[HSE06 on r2SCAN+rVV10 geometries] P-doped 2H-MoS2 (P63/mmc) with 1.56% of S sites substituted (5.8×10²⁰ cm⁻³), bulk layered host at its undoped r2SCAN+rVV10 lattice constants, regularly spaced neutral dopants, without spin-orbit effects (remark: this method missed its lab check): m*h,opt = 0.809 m_e, unscreened plasma energy ħω_p = 0.991 eV
[r2SCAN] Al-site-doped AlAs (F-43m) with 3.4×10²⁰ Mg atoms per cm³ (1.56% of that sublattice), periodic dopants in the neutral charge state, lattice vectors of the r2SCAN-relaxed undoped host, spin-orbit effects omitted (remark: the same calculation in HSE06 missed its lab check): m*h,opt = 0.595 m_e, unscreened plasma energy ħω_p = 0.889 eV
[HSE06 on r2SCAN geometries] germanium (space group Fd-3m) substitutionally doped with magnesium to 6.8×10²⁰ atoms/cm³ (1.56 atomic percent), regularly spaced neutral dopants, constrained to the pristine r2SCAN cell, no SO coupling, CBM assigned to the L point (remark: this method missed its lab check; the band is ill-defined at some k-points; the mass is rough, as the band is strongly mixed): m*h,opt = 0.353 m_e, unscreened plasma energy ħω_p = 2.31 eV
[TASK on r2SCAN geometries] GaAs (F-43m) with Sn on 6.25% of the As sites (1.4×10²¹ cm⁻³), periodic array of neutral dopants, at the undoped r2SCAN lattice, no spin-orbit coupling (remark: the same calculation in HSE06 missed its lab check; the mass is rough, as the band is strongly mixed): m*h,opt = 0.415 m_e, unscreened plasma energy ħω_p = 2.14 eV